When Sr21La6O26 [Immm] is calculated with r²SCAN, the volume per atom is 17.6 Å3/atom. When ZnInPTe [R3m] is calculated with r2SCANh, the volume per atom is 27.0 Å3/atom.